Calculated properties

rev-vdW-DF2 run on the transition state for diffusion of N into the Al-terminated θ-CuAl2(001) surface, the most weakly bound atom of an adsorbed layer of 9.6 N atoms/nm² (7 per cell), with the others left on the surface, between its most stable site up to 2.15 Å deep and that 2.15 to 4.3 Å deep (remark: the layer reconstructs the surface, and other reconstructions may be lower; a whole plane shifted sideways, so it may depend on the slab's size; the saddle leads to a state with another adatom moved) finished: wavenumber ν̃ of the lower of two localised N modes across the path in a static lattice = 409 cm^-1, higher frequency of the two N modes orthogonal to the reaction coordinate in a rigid host = 689 cm^-1
HSE06 (partly with r2SCAN force constants) + T-matrix and Boltzmann transport run on 3C-SiC [F-43m], Zr on C's site, charge +2, Zr relaxed off the site, like an interstitial beside a vacancy, no free-carrier scattering, 1e20 defects/cm³, 300 K, relaxation-time approximation (remark: the same calculation in r2SCAN missed its lab check on dopants that give free carriers; the defect's scattering is probably a little low; may not be converged in the phonon mesh; from a small supercell, whose images affect the defect strongly) finished: upper cutoff frequency for 50% of the cumulative phonon thermal conductivity = 1.9 THz, phonon mean free path (MFP) at which cumulative κ reaches 50% of the total = 3400 nm
r²SCAN run on HfO₂ in the tetragonal P42/nmc structure with Ba replacing 3.12% of the cations, charge-balanced by vacancies on 1.56% of the O sites, clamped to the polar phase's (111) plane at +3% biaxial strain, in its own lowest orientation, one quasi-random Hf31BaO63 cell (remark: the same calculation in r2SCAN+rVV10 missed its lab check; the tetragonal cell is distorted, and is tetragonal only on average) finished: energy referenced to the polar Pca21 film = 14.7 meV per formula unit
r2SCAN+rVV10//rev-vdW-DF2 run on CH3C(CH2)OH adsorbed on Ru(10-11) (remark: the same calculation in rev-vdW-DF2 missed its lab check on binding energies) finished: ΔG_ads (harmonic approximation, 200 °C, 10 Pa) = -0.71 eV, ΔG_ads (harmonic approximation, 300 °C, 10 Pa) = -0.42 eV, ΔG_ads (harmonic approximation, 400 °C, 10 Pa) = -0.14 eV
PBE0-D3(BJ)//ωB97X-D3(BJ) run on gaseous CoH(CO)2 (remark: the singlet is spin-contaminated, so the true gap may be twice this) finished: spin-state splitting (singlet minus triplet) = 39.0 kJ mol⁻¹
DD-PBE0 on HSE06 geometries run on ordered Hf₀.₅Zr₀.₅O₂ [Pc], aluminum incorporated on the zirconium sublattice, polar orthorhombic phase, Hf and Zr in alternate (001) planes, charge 0, spin 1/2, about C1 symmetry, nucleus: Hf with 7 O at 2.01 to 2.35 Å, 2.35 Å from the atom with the most spin (remark: a lower, rearranged state exists; the isotropic part lacks core polarization) finished: ¹⁷⁷Hf Fermi contact hyperfine interaction = -9.30 MHz, axial part (A∥ − A_iso)/2 of the ¹⁷⁷Hf hyperfine tensor = -0.13 MHz
r²SCAN run on GaN (wurtzite), Ca content 33.3% and Ta content 16.7% of cation sites, stress-free, one quasi-random Ga24Ca16Ta8N48 cell (remark: not checked against measurements) finished: low-frequency dielectric constant for E ⊥ c, clamped cell = 12.54, κ_33 (static, fixed strain) = 15.49
r2SCAN+rVV10//rev-vdW-DF2 run on ring-closed CH(SiI₂)CHCHCHCH adsorbed on the silicon-terminated (101̄2) face of NbSi₂ (remark: the same calculation in rev-vdW-DF2 missed its lab check; a bond is so stretched that an adsorbate may be little more than its pieces; some starts fell apart, so it may be short-lived) finished: reaction energy of formation from gaseous HI, SiH₄, CH₄ and H₂ = 2.85 eV